Computed values

Task: estimate the LDA result for a neutral vacancy on the F sublattice (4-fold site) in CdNaK2F6 (space group I4/m, No. 87) (30-atom supercell, referenced to the pure elements) (remark: doubtful: it includes the strain energy of another functional's geometry).
Answer: defect formation energy 0.66 eV

Q: What does BEEF-vdW give for a neutral Ir-on-Al antisite in SnAl3IrY3Ge (space group P3, No. 143) (27-atom supercell, referenced to the pure elements) (remark: doubtful: it includes the strain energy of another functional's geometry)?
A: The defect formation energy is 0.23 eV.

Task: estimate the PBEsol result for a neutral vacancy on the As sublattice in SnPd2SrAs (space group P4/nmm, No. 129) (30-atom supercell, referenced to the pure elements) (remark: doubtful: it relaxed to a cell whose proportions differ from the given one's by over 8%).
Answer: defect formation energy 1.29 eV

Q: What does r2SCAN+D3(BJ) give for a neutral Sn-on-Cd antisite in Na2CdSnO4 (space group P2/m) (32-atom cell, from the pure elements)?
A: The defect formation energy is 1.59 eV.

Q: What does HSE06 give for a neutral Ga-on-Sb antisite (site 3 of 5) in In3GaAlSb5 (space group Imm2) (30-atom cell, from the pure elements) (remark: doubtful: it includes the strain energy of another functional's geometry)?
A: The defect formation energy is 1.85 eV.

Q: What does r2SCAN+D3(BJ) give for a neutral vacancy on the O sublattice (site 2 of 2) in AlRuBa2O6 (space group R-3m, No. 166) (40-atom supercell, referenced to the pure elements) (remark: not the ground state)?
A: The defect formation energy is 3.82 eV.

Task: estimate the PBEsol result for a neutral vacancy on the N sublattice (site 2 of 4) in ordered Sc0.625In0.375N (space group Fmm2, No. 42) (32-atom supercell, referenced to the pure elements).
Answer: defect formation energy 2.91 eV

Q: What does r2SCAN+SOC give for a neutral F interstitial in ZnNbF6 (space group P312) (24-atom cell, from the pure elements) (remark: doubtful: it includes the strain energy of another functional's geometry)?
A: The defect formation energy is -3.82 eV.

Task: estimate the BEEF-vdW result for a neutral native Hg interstitial in ordered Cd0.2Hg0.8S0.4Se0.6 (space group Imm2, No. 44) (30-atom supercell, referenced to the pure elements) (remark: doubtful: it includes the strain energy of another functional's geometry).
Answer: defect formation energy 2.25 eV

Q: What does AM05 give for a neutral vacancy on the Ti sublattice in MnCr2Ti (space group F-43m, No. 216) (32-atom supercell, referenced to the pure elements) (remark: doubtful: it includes the strain energy of another functional's geometry)?
A: The defect formation energy is 3.91 eV.

Q: What does PBEsol give for a neutral vacancy on the Rh sublattice (4-fold site) in Rh5VSc2B2 (space group P4/mbm, No. 127) (40-atom supercell, referenced to the pure elements)?
A: The defect formation energy is 2.55 eV.

Task: estimate the r2SCAN+SOC result for a neutral vacancy on the Ca sublattice (next to 3 Ca, 1 La and 12 Pt) in Pt8LaCa3 (space group P1, No. 1) (36-atom supercell, referenced to the pure elements) (remark: doubtful: it includes the strain energy of another functional's geometry).
Answer: defect formation energy 2.25 eV